WC run on rhombohedral C1 Cs1 N1 O1 (R3m) finished: me* = 0.52 m_e
r²SCAN run on trigonal mercury zinc telluride HgZn2Te3 (P3m1) finished: me* = 0.06 m_e
TASK run on Hg2Zn4SeTe5 (P3m1) finished: me* = 0.10 m_e
AM05 run on cubic calcium scandium oxide CaSc2O4 (Fd-3m) finished: me* = 0.86 m_e
vdW-DF-C09 run on tetragonal Cl1 In1 O3 Sr2 (P4/nmm) finished: me* = 0.34 m_e
PBEsol run on CsBaSbBr6 (P312) finished: me* = 1.08 m_e
LDA run on tetragonal ordered LiBr0.2I0.8 (I4/mmm) finished: me* = 0.30 m_e
TASK run on orthorhombic Bi1 F5 N2 (Immm) finished: me* = 1.72 m_e